phonons at Γ and the response to a field (r2SCAN+rVV10) predicts that Li5SrMgBi2Sb (R3m) (temperature: 600, bands: hse06, carriers: electrons, doping: 19) has a static relative permittivity supplied to AMSET of 20.1 and an effective POP energy of 25 meV.
phonons at Γ and the response to a field (r2SCAN+rVV10) predicts that HgP2 (Pna21) (temperature: 600, bands: hse06, carriers: holes, doping: 19) has a static relative permittivity supplied to AMSET of 15.1 and an effective POP energy of 15 meV.
phonons at Γ and the response to a field (r2SCAN) predicts that WMoTe4 (Cm) (temperature: 600, bands: hse06, carriers: holes, doping: 19) has a static relative permittivity supplied to AMSET of 14.6 and an effective POP energy of 29 meV.
phonons at Γ and the response to a field (r2SCAN) predicts that Mg3MoO6 (R3) has a static relative permittivity supplied to AMSET of 17.2 and an effective POP energy of 80 meV.
phonons at Γ and the response to a field (r2SCAN+rVV10) predicts that PbSn2GeTe4 (Cm) has a static relative permittivity supplied to AMSET of 136.7 and an effective POP energy of 15 meV.
phonons at Γ and the response to a field (r2SCAN+rVV10) predicts that AgAuSiSe3 (Cc) has a static relative permittivity supplied to AMSET of 10.1 and an effective POP energy of 18 meV.
phonons at Γ and the response to a field (r2SCAN+rVV10) gives Ba3MgTe2S3 (P-62m) (temperature: 600, bands: hse06, carriers: electrons, doping: 19) a static relative permittivity supplied to AMSET of 13.8 and an effective POP energy of 23 meV.
phonons at Γ and the response to a field (r2SCAN) gives Cu4MgNb2Te8 (I-4m2) (temperature: 600, bands: hse06, carriers: holes, doping: 19) a static relative permittivity supplied to AMSET of 8.2 and an effective POP energy of 22 meV.
phonons at Γ and the response to a field (r2SCAN+rVV10) gives MgHg2S3 (Imm2) a static relative permittivity supplied to AMSET of 14.0 and an effective POP energy of 24 meV.
phonons at Γ and the response to a field (r2SCAN) predicts that wulfenite (lead molybdenum oxide) (temperature: 900, bands: hse06, carriers: electrons, doping: 19) has a static relative permittivity supplied to AMSET of 28.4 and an effective POP energy of 32 meV.
phonons at Γ and the response to a field (r2SCAN) gives RbSn3Sb3 (Pnma) (temperature: 900, bands: hse06, carriers: electrons, doping: 19) a static relative permittivity supplied to AMSET of 16.0 and an effective POP energy of 10 meV.
phonons at Γ and the response to a field (r2SCAN+rVV10) gives NaGaBiSb3 (Pnma) (temperature: 600, bands: hse06, carriers: electrons, doping: 19) a static relative permittivity supplied to AMSET of 20.1 and an effective POP energy of 14 meV.
phonons at Γ and the response to a field (r2SCAN) gives InS (indium(II) sulfide) (Pnnm) a static relative permittivity supplied to AMSET of 13.6 and an effective POP energy of 32 meV.
phonons at Γ and the response to a field (r2SCAN+rVV10) gives MgSb2I2 (P-3m1) (temperature: 600, bands: hse06, carriers: holes, doping: 19) a static relative permittivity supplied to AMSET of 8.7 and an effective POP energy of 26 meV.
phonons at Γ and the response to a field (r2SCAN+rVV10) predicts that As2Se3 (C2/m) has a static relative permittivity supplied to AMSET of 62.1 and an effective POP energy of 20 meV.
phonons at Γ and the response to a field (r2SCAN) gives HgAs2 (P4_32_12) a static relative permittivity supplied to AMSET of 17.5 and an effective POP energy of 9 meV.
phonons at Γ and the response to a field (r2SCAN+rVV10) predicts that Na2AgSb (Cmcm) (temperature: 600, bands: hse06, carriers: electrons, doping: 19) has a static relative permittivity supplied to AMSET of 15.8 and an effective POP energy of 19 meV.
phonons at Γ and the response to a field (r2SCAN+rVV10) gives PdAsSe (Pbcn) (temperature: 600, bands: hse06, carriers: electrons, doping: 19) a static relative permittivity supplied to AMSET of 17.4 and an effective POP energy of 19 meV.
phonons at Γ and the response to a field (r2SCAN) gives Ba3GaN3 (Pnma) (temperature: 900, bands: hse06, carriers: electrons, doping: 19) a static relative permittivity supplied to AMSET of 17.9 and an effective POP energy of 38 meV.
phonons at Γ and the response to a field (r2SCAN) gives ZnSb2 (P41212) (temperature: 600, bands: hse06, carriers: holes, doping: 19) a static relative permittivity supplied to AMSET of 13.6 and an effective POP energy of 20 meV.
phonons at Γ and the response to a field (r2SCAN+rVV10) gives PbSnGe2Te4 (R3m) (temperature: 600, bands: hse06, carriers: electrons, doping: 19) a static relative permittivity supplied to AMSET of 194.6 and an effective POP energy of 17 meV.
phonons at Γ and the response to a field (r2SCAN) predicts that Ca3Mg2Cu2As4 (P-3m1) has a static relative permittivity supplied to AMSET of 17.4 and an effective POP energy of 28 meV.
phonons at Γ and the response to a field (r2SCAN) gives AgCu2TaSe4 (P-42m) (temperature: 600, bands: hse06, carriers: holes, doping: 19) a static relative permittivity supplied to AMSET of 6.3 and an effective POP energy of 23 meV.